DFT results

formula	space group	method	remark	result
monoclinic IrBrF2	C2/m	r²SCAN+rVV10	-	cell volume per atom 17.3 A^3/atom
tetragonal GaCa5Ge2	I4/mcm	DFT (r2SCAN)	metallic, and in good metals electrons carry most of the heat	ratio of bulk to shear moduli (K/G) 1.46; longitudinal elastic wave velocity (vl) 4.85 km/s; sound velocity vT (shear mode) 2.90 km/s; Debye velocity 3.21 km/s; T_Debye 314 K; κph,min 0.64 W m⁻¹ K⁻¹
orthorhombic Ga6Fe6Tb	Immm	DFT (r2SCAN)	-	4p-projected electron count per Ga site in the occupied bands 2.3; band center ε_4p − EF of occupied Ga states -3.49 eV
monoclinic OsY2NaO6	P21/c	DFT (r2SCAN)	-	⟨q_Bader⟩(Na) 0.86 e; ⟨q_Bader⟩(Y) 2.25 e; ⟨q_Bader⟩(Os) 2.30 e; ⟨q_Bader⟩(O) -1.28 e
orthorhombic Zn5Cu5Ba2	Pmmm	DFT (r2SCAN)	-	Drude plasma energy ħΩ_p 5.25 eV; vF,rms 6.39 ×10⁵ m/s; resistivity–mean free path product (ρλ) 12.6 ×10⁻¹⁶ Ω m²; minimum plasma energy ħω_p 4.14 eV; maximum plasma frequency 6.85 eV; figure of merit ρλ along the optimal transport axis 8.13 ×10⁻¹⁶ Ω m²
rhombohedral Al8ZnNi6	R-3	DFT (r2SCAN)	-	principal EFG component Vzz at the Ni site 0.92 ×10²¹ V/m²; EFG asymmetry parameter η at the Ni site 0.19; unsigned quadrupole coupling constant (QCC) of Ni 3.60 MHz; max. NQR freq. (Ni) 1.81 MHz; principal EFG component Vzz at the Zn site 8.50 ×10²¹ V/m²; EFG asymmetry parameter η at the Zn site 0.00
orthorhombic InRhBa	Pnma	DFT (r2SCAN)	-	Drude plasma energy ħΩ_p 3.29 eV; vF,rms 4.52 ×10⁵ m/s; resistivity–mean free path product (ρλ) 21.5 ×10⁻¹⁶ Ω m²; minimum plasma energy ħω_p 3.03 eV; maximum plasma frequency 3.71 eV; figure of merit ρλ along the optimal transport axis 16.9 ×10⁻¹⁶ Ω m²
orthorhombic AlCo2Y2	Immm	DFT (r2SCAN)	-	m(Y) -0.10 μ_B; m(Co) 1.49 μ_B
trigonal In2Mg2Se5	P-3m1	hybrid DFT (HSE06)	-	calculated Eg 1.45 eV
BaNi2Ge2	C2/m	DFT (r2SCAN)	-	5p-projected electron count per Ba site in the occupied bands 6.0; band center ε_5p − EF of occupied Ba states -13.70 eV; 3d-projected electron count per Ni site in the occupied bands 8.9; band center ε_3d − EF of occupied Ni states -1.97 eV; 4s-projected electron count per Ge site in the occupied bands 1.6; band center ε_4s − EF of occupied Ge states -8.72 eV
triclinic MgCuLi2F6	P1	DFT (r2SCAN)	-	effective hole mass 9° away from the [01−1] direction 30 m_0
Cs2LiRh3F12	R-3m	r²SCAN shifted to the HSE06 gap	-	n⊥c (λ = 589 nm) 1.78; n (E ∥ c, λ = 589 nm) 1.70
orthorhombic SnGa3Sc4	Imm2	DFT (r2SCAN)	-	400–700 nm absorption cross section per volume of a sphere in water in the small-particle limit 18 μm²/μm³; 700–1350 nm absorption cross section per volume of a sphere in water in the small-particle limit 5.6 μm²/μm³
tetragonal In2CuAsSe2	I-4m2	r²SCAN+rVV10	-	bulk modulus B0 63 GPa
CsHgNbCl6	P312	r²SCAN+rVV10	-	normalized first moment of the occupied Cl 3p projected density of states about the VBM -2.96 eV
monoclinic PrTl3S3	P21/m	r²SCAN+rVV10 shifted to the HSE06 gap	4f levels left out	calculated absorption onset relative to the band gap 0.50 eV; energy at which direct absorption first reaches 10 per micrometre 2.77 eV; α at 589 nm (direct transitions only) 0.097 per μm; ideal PCE at 0.5 μm absorber thickness (direct transitions only) 13.2 %
trigonal GaZn2Y3	P-3m1	DFT (r2SCAN)	-	calculated Eg 0.00 eV
Hf2IrAl3	R-3m	DFT (r2SCAN)	-	nearest-neighbour bond length d(Ir–Al) 2.59 Å; nearest-neighbour bond length d(Hf–Al) 3.00 Å
monoclinic FeMgCaNaSi4O12	C2	r²SCAN+U	-	nearest-neighbour bond length d(Si–O) 1.59 Å; nearest-neighbour bond length d(Fe–O) 1.96 Å; nearest-neighbour bond length d(Mg–O) 2.03 Å; nearest-neighbour bond length d(Ca–O) 2.34 Å; nearest-neighbour bond length d(Na–O) 2.38 Å
Na2HgIn2Cl6	C2/m	r²SCAN+rVV10	-	cell volume per atom 29.1 A^3/atom
cubic Cu6RhMg12	Im-3	DFT (r2SCAN)	-	400–700 nm absorption cross section per volume of a sphere in water in the small-particle limit 13 μm²/μm³; 700–1350 nm absorption cross section per volume of a sphere in water in the small-particle limit 2.1 μm²/μm³
Ca3Ag8Au	R3m	DFT (r2SCAN)	-	reflectivity (450 nm) 60 %; reflectivity (550 nm) 73 %; reflectivity (633 nm) 77 %; reflectivity (650 nm) 78 %
PrRhSn	P-62m	DFT (r2SCAN)	-	bulk modulus B0 105 GPa
orthorhombic TeS7Br2	Pnma	r²SCAN+rVV10	-	c-axis electron effective mass 1.6 m_0; electron effective mass along [010] 1.7 m_0; electron effective mass me* along the a direction 5.0 m_0
ZnCrO4	P21/c	DFT (r2SCAN)	-	ratio of bulk to shear moduli (K/G) 1.98; longitudinal elastic wave velocity (vl) 4.50 km/s; sound velocity vT (shear mode) 2.47 km/s; Debye velocity 2.75 km/s; T_Debye 351 K; κph,min 0.96 W m⁻¹ K⁻¹
orthorhombic Pt2PdRhBa8	Cmmm	DFT (r2SCAN)	-	real part of the dielectric constant at a wavelength of 633 nm -3.6; Im(ε) at 633 nm 8.8
trigonal GaMoVC	P-3m1	DFT (r2SCAN)	-	reflectivity (450 nm) 47 %; reflectivity (550 nm) 47 %; reflectivity (633 nm) 50 %; reflectivity (650 nm) 51 %
orthorhombic Al2IrCr2B2	Cmmm	r²SCAN with spin–orbit coupling	-	Cr orbital magnetic moment (spin quantization axis along b) 0.001 μ_B; mL(Cr) with spins along the c direction 0.005 μ_B
monoclinic NiB12H12	C2/c	r²SCAN+rVV10	-	bandgap pressure coefficient αP -57.7 meV/GPa; calculated volumetric deformation potential of the energy gap 0.61 eV; calculated rate of change of the minimum vertical gap with the natural logarithm of volume 0.46 eV; d(log moment)/d(log volume) 0.00; bulk modulus B 10.6 GPa
tetragonal NiTiZr2	P4mm	DFT (r2SCAN)	-	400–700 nm absorption cross section per volume of a sphere in water in the small-particle limit 15 μm²/μm³; 700–1350 nm absorption cross section per volume of a sphere in water in the small-particle limit 3.6 μm²/μm³
tetragonal W2Nb	I4/mmm	DFT (r2SCAN)	-	⟨q_Bader⟩(Nb) 0.73 e; ⟨q_Bader⟩(W) -0.37 e
CsNbSe3	Cmc21	r²SCAN+rVV10 shifted to the HSE06 gap	-	calculated absorption onset relative to the band gap 0.85 eV; energy at which direct absorption first reaches 10 per micrometre 1.55 eV; ideal PCE at 0.5 μm absorber thickness (direct transitions only) 9.2 %